First-principles data

formula & symmetry & system & theory & result \\
\hline
laitakarite (Bi4Se3) & #166 & Si atom occupying a Bi lattice site (Si_Bi) (3-fold site), 1 out of 16 & r²SCAN+rVV10 & lattice constant a 4.248 Å; lattice constant c 40.63 Å; mean distance from the doped site to its 3 nearest neighbours 2.679 Å; change in volume per atom -1.138 % \\
Au2Ga2MgSr & #164 & Sn atom occupying a Mg lattice site (Sn_Mg), 1 out of 9 & r2SCAN meta-GGA & lattice constant a 4.470 Å; lattice constant c 7.445 Å; mean distance from the doped site to its 12 nearest neighbours 3.013 Å; change in volume per atom 0.240 % \\
Ir3RhSi4 & #6 & - & r2SCAN meta-GGA & lattice constant a 5.547 Å; lattice constant b 3.207 Å; lattice constant c 6.297 Å \\
Y2IrGa & P4/mmm & - & DFT (PBEsol) & lattice constant a 3.467 Å; lattice constant c 6.916 Å \\